{"compound": "Ag2 La1 Y1", "space_group": "No. 225", "system": "Li_{Ag} defect, 1-in-16 replacement", "method": "r²SCAN", "DOS within ~0.4 eV of EF [states/eV per atom]": 0.858}
{"compound": "Pb3 S5 Zn2(0 1 0)", "space_group": "No. 12", "system": "4.1 Å thick film", "method": "GGA-PBEsol", "EA [eV]": 3.7}